Computed values

[GGA-PBEsol] (101)-oriented alpha-cristobalite SiO2 with 4.9 Q3 Si-OH surface sites per nm², band of the In-O stretch of O bonded to Hf and In (one mode per cell) at the reacting site after the step Hf-O-H* + InMe3 → Hf-O-InMe2* + CH4 (earlier: HfCl4 binds at O-H and loses Cl as HCl, then H2O replaces the grafted group's Cl with OH, releasing HCl (three times)), 1.6 nm² surface cell (remark: such values missed their lab check in r2SCAN+rVV10; noisy force constants; the product may have lower forms; less sure, as it couples to atoms that were held): harmonic vibrational frequency = 441 cm⁻¹